The etch step (*O)3Si(OSi(CH3)3) + HCl(g) → (*O)3SiCl + Si(CH3)3(OH)(g) (HCl replacing OSi(CH3)3) on amorphous SiO2 with 2.1 OSiMe3 and 2.1 OH per nm² (at the Si that starts bonded to O at 1.59, O at 1.61, O at 1.65 and O at 1.65 Å, whose 1.59 Å bond breaks, 1.45 nm² cell) was studied in HSE06-D3(BJ)//r2SCAN+rVV10 (remark: r2SCAN+rVV10 missed its lab check on barriers; a higher saddle may lie on the way; one patch of a glass that a learned potential made; one site of one small amorphous model; the saddle covers only a later part of the step), where its barrier height ΔE‡ above the adsorbed pre-reaction complex equals 1.44 eV and its E(TS) − E(separated reactants) equals 1.04 eV.